r2SCAN+rVV10 gives monoclinic RuHgBr2F4 (C2/m) a magnetic moment per atom of 0.00 Bohr magnetons per atom. r2SCAN+rVV10 gives tetragonal TlKCl2 (P4/mmm) a magnetic moment per atom of 0.00 Bohr magnetons per atom. HSE06+D3 gives CsCl-type TlI a magnetic moment per atom of 0.00 Bohr magnetons per atom. DFT (r2SCAN) predicts that K3OsTa2O9 (P-3m1) has a magnetic moment per atom of 0.00 Bohr magnetons per atom.